Simulation summary

Q: What does HSE give for Rb2Ba4O5 (space group P-3m1)?
A: The calculated minimum direct band gap is 2.61 eV and the calculated band gap with SOC is 2.10 eV.

Q: What does HSE give for Na3SbO (space group P1)?
A: The calculated minimum direct band gap is 2.01 eV.

Q: What does HSE give for Dy2Pt2O7 (space group Imma) (remark: 4f levels left out)?
A: The calculated minimum direct band gap is 3.54 eV.

Task: estimate the HSE result for HgC12F23 (space group P-1).
Answer: calculated minimum direct band gap 4.39 eV and calculated band gap with SOC 4.37 eV

Task: estimate the HSE result for BaZn3O4 (space group P3_121).
Answer: calculated minimum direct band gap 3.10 eV and calculated band gap with SOC 3.09 eV

Q: What does HSE give for SnTeO4F2 (space group P-42_1m)?
A: The calculated minimum direct band gap is 3.38 eV and the calculated band gap with SOC is 3.39 eV.

Q: What does r2SCAN+rVV10 give for LiIn5Se8 (space group F-43m)?
A: The calculated minimum direct band gap is 0.40 eV.

Q: What does HSE give for Na2PSe2S (space group C2/m)?
A: The calculated minimum direct band gap is 3.25 eV and the calculated band gap with SOC is 2.87 eV.